Calculated properties

Q: What does DFT (PBEsol) give for a foreign Bi atom on the (110) crystal face of molybdenum (space group Im-3m) (unreconstructed, with the step along [1-11], on the vicinal (5 4 -1) surface with terraces 11.5 Å wide, one Bi per 8.1 Å of step, with Bi in place of a step-edge Mo atom) (remark: converged only to about 0.04 eV)?
A: The change in the work function from the clean surface's is -0.05 eV.

Q: What does DFT (PBEsol) give for a foreign Ag atom on the (111) crystal face of metallic rhodium (space group Fm-3m) (unreconstructed, with the B step (close-packed, with a triangular microfacet), on the vicinal (332) surface with terraces 12.3 Å wide, one Ag per 8.0 Å of step, with Ag in place of a top-layer Rh atom at the step's foot) (remark: converged only to about 0.04 eV)?
A: The change in the work function from the clean surface's is 0.02 eV.

Task: estimate the DFT (PBEsol) result for the solute Pb on the (111) surface of Cu (space group Fm-3m) (unreconstructed, with the B step (close-packed, with a triangular microfacet), on the vicinal (332) surface with terraces 11.7 Å wide, one Pb per 7.6 Å of step, with Pb in place of a step-edge Cu atom) (remark: converged only to about 0.04 eV).
Answer: change in the work function from the clean surface's -0.08 eV

Task: estimate the DFT (PBEsol) result for adsorbed H* on the (111) facet of iridium (space group Fm-3m) (unreconstructed, with the B step (close-packed, with a triangular microfacet), on the vicinal (332) surface with terraces 12.5 Å wide, one H per 8.1 Å of step, with H in the terrace's middle, in an hcp hollow, bonded to 3 Ir of the terrace) (remark: converged only to about 0.04 eV).
Answer: change in the work function from the clean surface's -0.05 eV